Simulation summary

compound; space group; case; method; remark; result
Zr3PdPt2Zn3In3; Imm2; -; HSEsol; -; "density of electronic states g(E) within roughly 0.4 eV on either side of the Fermi level 0.294 states/eV per atom; enthalpy of mixing ΔH_mix from the F-43m end members ZrPtZnIn and ZrPdZnIn -1.018 meV/atom"
TlAuI2; C2/m; -; mBJ; -; calculated smallest direct gap 2.856 eV
Ag2HgSnSe4; I-42m; -; r2SCAN; -; calculated electronic band gap 0.00 eV
Ba2AgO2Cl; R-3m; -; PBEsol; -; mean atomic volume 25.1 Å³/atom
Zn8SeTe7; P-4m2; -; HSE06; -; calculated electronic band gap 2.13 eV
BeZnS2; P3m1; -1% uniaxial strain along [1-100]; r2SCAN; -; "strain energy E_s 0.680 meV/atom; uniaxial stress (+ tensile, − compressive) -1.204 GPa"
MgGeF6; Fm-3m; on the lattice of MgTiF6; r2SCAN; -; "lowest zone-centre optic mode frequency (negative when imaginary) 50.47 cm⁻¹; mean clamped-ion dielectric constant 1.863; directionally averaged long-wavelength refractive index 1.365; birefringence n_∥ − n_⊥ relative to the optic axis 0.000"
Fe2CoZn; P4mm; -; PET-OMat-S (machine-learned potential); doubtful: it relaxed to a cell whose proportions differ from the given one's by over 8%; "G_VRH 42.96 GPa; Hill Young's modulus E_H 116.8 GPa; single-crystal elastic constant C11 152.6 GPa; single-crystal elastic constant C12 126.6 GPa; single-crystal elastic constant C13 133.7 GPa; single-crystal elastic constant C33 151.9 GPa"
D019 Fe3Ga; P6_3/mmc; ε_biax = +0.8% in the (10-10) plane; r2SCAN; -; magnetic moment 1.89 Bohr magnetons per atom
YSbO3; R3m; -; r2SCAN; -; maximum phonon frequency at Γ (simulation cell) 717.1 cm⁻¹
Ta2ZnAl; I4/mmm; -; SevenNet-l3i5 (machine-learned potential); -; mean atomic volume 16.4 Å³/atom
SnPbCd2SeTe3; Pm; -; HSE06; -; calculated electronic band gap 1.15 eV
In4Al2NSb5; Pm; -; r²SCAN+SOC; -; density of electronic states g(E) within roughly 0.4 eV on either side of the Fermi level 0.137 states/eV per atom
TiGeSi; C2/m; on the lattice of MoGeSi; SCAN; -; density of electronic states g(E) within roughly 0.2 eV on either side of the Fermi level 0.785 states/eV per atom
V3Mo3Ni2; R32; -; PBEsol; -; magnetic moment 0.02 Bohr magnetons per atom
Sc2HfO; Cmmm; -; HSE06; -; mean atomic volume 17.4 Å³/atom
ordered Ga0.5Al0.5N; P-4m2; ε_biax = -0.8% in the (001) plane; r²SCANh; -; calculated electronic band gap 4.01 eV
K2TeS2; Cmc2_1; lattice fixed to that of Rb2TeS2; HLE16; -; calculated electronic band gap 1.55 eV
AgTlSe2O8; C2/m; -; HSE06; -; calculated smallest direct gap 1.787 eV
NaCaCdInBr6; R3; -; r²SCAN+rVV10; -; mean atomic volume 31.2 Å³/atom
CaMg5As4; P-3m1; -; r2SCAN; without LO-TO splitting; ω_max(Γ) 290 cm⁻¹
YRhC2; Amm2; uniaxial [010] strain of +2%; r2SCAN; -; lowest zone-centre optic mode frequency (negative when imaginary) 150.4 cm⁻¹
In3GaP3As; Amm2; ε_biax = +2% in the (001) plane; PBEsol; -; mean atomic volume 25.1 Å³/atom
MgYGaGe2; P3m1; -; r²SCAN+SOC; -; E_f -0.55 eV atom⁻¹